DFT results

compound	symmetry	case	theory	remark	computed VBM–CBM gap [eV]
Pb₂SeS	-	isolated sheet	HSE06@PBE	-	2.00
HfFeSe	F-43m	(110) surface, 6.1 Å film	GGA-PBE	doubtful	0.00
HfSn₂S₃Se₃	-	isolated sheet	HSE06 hybrid DFT	-	1.31
rock-salt YSb	Fm-3m	(001) surface, 18.4 Å film	GGA-PBEsol	-	0.00